First-principles data

According to optB88-vdW//rev-vdW-DF2, the loss of one O atom from adsorbed O$_3$ to the Rh(211) surface, leaving O$_2$* and O* (remark: not checked against measurements) has a ΔE of reaction with adsorbates at infinite separation of -2.83 eV. According to transition-state theory on ωB97M-V//r²SCAN+rVV10, the reaction Mo(CO)6 → MoC6O6(NH2)* (in which the surface's Si-N bond parts, with what it took from the surface in brackets) at a full inhibitor layer of benzenethiol (bound by PhSH + NH2* → C6H5S* + NH3; 3.4 per nm²) on amorphous Si$_3$N$_4$ film surface with NH$_2$ and NH site densities of 4.3 and 4.3 nm⁻², respectively (supercell area 1.16 nm², p$_{gas}$ = 10 Pa) (remark: not checked against measurements; its edge-sharing tetrahedra may be unusually reactive; one patch of a glass that a learned potential made; the slab has a lower form; with estimated vibrations) has a log10 of the site-normalised net rate (s⁻¹) at 150 °C, parallel reactions not considered of -32.9, a log10 of the site-normalised net rate (s⁻¹) at 250 °C, parallel reactions not considered of -26.7 and a log10 of the site-normalised net rate (s⁻¹) at 350 °C, parallel reactions not considered of -22.5. According to r²SCAN+rVV10, SiMe3(NHSiMe3) adsorbed on Ir(111), with a quarter layer of O in fcc hollows (2×2) (undissociated, 0.98 molecules/nm²) has a sum of the net atomic Bader charges over the adsorbate of 0.18 e and a work function change upon adsorption of -0.87 eV. According to transition-state theory on r²SCAN+rVV10, HfCl4 adsorbed on a full inhibitor layer of pentanenitrile (bound by BuCN → C5H8N* + ½ H2; 2.5 per nm²) on bare ruthenium(0001) (supercell area 1.57 nm², p$_{gas}$ = 10 Pa) (remark: not checked against measurements; the inhibitors move aside, over an unknown barrier; with estimated vibrations) has a base-10 logarithm of the equilibrium fractional coverage of the intact adsorbate at 250 °C, without reactions of 0.0.